{"formula": "Sr3Ag2Sn4", "sg": "No. 12", "xc": "r2SCAN meta-GGA", "intraband plasma frequency [eV]": 2.80, "r.m.s. Fermi speed [×10⁵ m/s]": 4.09, "λ × ρ_0 [×10⁻¹⁶ Ω m²]": 28.1, "lowest Drude plasma frequency [eV]": 2.02, "ω_p,max [eV]": 3.44, "ρλ along the most favorable axis [×10⁻¹⁶ Ω m²]": 19.8}
{"formula": "BaPd3Ag2", "sg": "No. 191", "xc": "r2SCAN meta-GGA", "formation energy [eV per atom]": -0.4}